We ran r2SCAN+rVV10 on the band of the Si-O stretch of OH bonded to Si (mixed with the bend of OH bonded to Si; motion of the slab's own bonds; the higher in wavenumber of 2 such; one mode per cell) at the reacting site after the step O-Hf(C5H5)(NMe2)2* → O-HfH(C5H5)(NMe2)* + MeN=CH2 (earlier: HfCp(NMe2)3 binds at O-H and loses NMe2 as HNMe2) on α-cristobalite SiO2(101) with 4.9 single silanols per nm² (1.6 nm² cell) (remark: the product may have lower forms) and found that its mean length of the stretching bonds is 1.614 Å, its Cartesian force constant between the bond's two atoms (along the bond) is 28.2 eV/Å² and its share of the named motion in the band is 48 %.